According to rev-vdW-DF2, a Pb-on-In substitution (site 4 of 4) in tetragonal In7As5Sb2 (I-4m2) (1 out of 14) has a calculated electronic gap between occupied and empty levels of 0.000 eV.
At the GGA-PBEsol level, hexagonal Ti3Co2Cu3(10-10) surface (P-62m) (5.6-Å-thick slab) shows a surface energy γ of 2.7 J m-2.
At the HSE06 level, a vanadium-on-Te substitution in trigonal PbGeTeO6 (P312) (1 out of 6) (remark: doubtful: it includes the strain energy of another functional's geometry) shows a ΔE_sub of -2.1 eV.
According to r²SCAN, a neutral Mg vacancy in MgAuF5 (P-1) (28-atom cell, from the pure elements) has a defect formation energy of 13.0 eV.
At the MACE-MPA-0 (machine-learned potential) level, Pt substituting for Al in NbRu2Al (Fm-3m) (1 in 8) shows a ΔE_sub of 2.3 eV.
At the optB88-vdW level, monoclinic Sr2In3Bi2(110) surface (C2/m) (4.7-Å-thick slab) shows a vacuum work function of 2.9 eV.
At the r²SCAN+D3(BJ) level, an I-on-Se substitution (site 2 of 5) in trigonal Sn4S3Se5 (P3m1) (1 out of 15) shows a cell parameter a of 3.779 Å, a lattice constant c of 24.80 Å, an average distance from the dopant site to its 3 nearest neighbors of 3.051 Å and a per-atom volume change ΔV/V0 of 2.214 %.
According to LAK, a C-on-P substitution (site 3 of 3) in orthorhombic InAl3P3As (Pmm2) (1 out of 12) has a calculated widest band gap in the vicinity of the Fermi level of 1.942 eV and a calculated electronic gap between occupied and empty levels of 0.000 eV.